Simulation summary

Compound & Space group & Case & Theory & Remark & Result & experiment \\
\hline
Ag$_3$F$_2$S & Immm, #71 & - & vdW-DF-cx & - & DOS within ~0.2 eV of E$_F$ 0.331 states/eV per atom & - \\
Fe$_9$PdPt$_2$ & P4/mmm, #123 & [001] axis strained uniaxially by -1.5% & DFT (r2SCAN) & - & net magnetization 2.26 Bohr magnetons per atom & - \\
C10H12P2O4 & P-1 & - & r2SCAN+D3(BJ) & - & harmonic average of the effective mass of holes over crystal directions 2.110 mₑ & - \\
MgNi$_9$Y$_2$ & R3m, #160 & biaxially strained by -0.75% in the (10$\bar{1}$0) plane & DFT (r2SCAN) & - & net magnetization 0.23 Bohr magnetons per atom & - \\
B$_6$Hf$_2$Nb & P6/mmm, #191 & - & PET-MAD-S 1.6 (machine-learned potential) & - & bulk modulus 212 GPa & - \\
La$_3$NbO$_7$ & Cmcm, #63 & - & r2SCAN+rVV10 & - & calculated lowest direct bandgap 3.573 eV & - \\
Ba3Ga4Ge2 & C2/m & +1.5% biaxial strain in the (001) plane & WC & - & DOS within ~0.2 eV of E$_F$ 0.421 states/eV per atom & - \\
Ag2In5 & C2/m & - & SevenNet-0 (machine-learned potential) & doubtful: it relaxed to a cell whose proportions differ from the given one's by over 8% & cell volume per atom 24.3 Å^3/atom & - \\
Cu$_3$Ti$_2$ & P4/nmm, #129 & - & r2SCAN+D3(BJ) & - & net magnetization 0.08 Bohr magnetons per atom & - \\
In$_2$MgS$_4$ & I422, #97 & under 4 GPa pressure & DFT (r2SCAN) & - & lattice constant a 6.858 Å; c-axis lattice parameter 6.317 Å; density 4.272 g/cm³; mean NN distance 2.528 Å; mean distance between the sulfur site and the 2 closest atoms 2.458 Å & In2MgS4 (spinel, Fd-3m) at ambient pressure: density = 4.132 g/cm³ (X-ray density) \\
Al$_{10}$AsN$_8$P & C222, #21 & - & EV93 & - & DOS within ~0.4 eV of E$_F$ 0.084 states/eV per atom & - \\
Ga$_6$Zr & Fm$\bar{3}$m, #225 & - & OFR2 & - & formation energy from the elements -0.21 eV per atom & - \\
CsF$_6$Re & R$\bar{3}$, #148 & - & SevenNet-l3i5 (machine-learned potential) & - & formation energy from the elements -2.49 eV per atom & - \\
C4N5S3 & P-1 & +2% biaxial strain in the (100) plane & DFT (r2SCAN) & - & DOS within ~0.4 eV of E$_F$ 0.179 states/eV per atom & - \\
Co$_2$Mn$_2$TiZr & P$\bar{4}$m2, #115 & - & DFT (PBEsol) & - & DOS within ~0.4 eV of E$_F$ 1.297 states/eV per atom; near-E$_F$ spin polarization -6.44 %; maximum local spin moment 0.905 Bohr magnetons & - \\
MoPd$_4$ & I4/m, #87 & biaxially strained by +3% in the (001) plane & DFT (r2SCAN) & - & DOS within ~0.2 eV of E$_F$ 0.764 states/eV per atom; energy difference ΔE with respect to the unstrained lattice 16.09 meV per atom; mean in-plane normal stress in the tension-positive convention 5.415 GPa & - \\